{"compound": "Sc4Rh3Cu", "space_group": "P4/mmm", "method": "HSE06", "remark": "doubtful: it includes the strain energy of another functional's geometry", "E_f [eV/atom]": -1.01}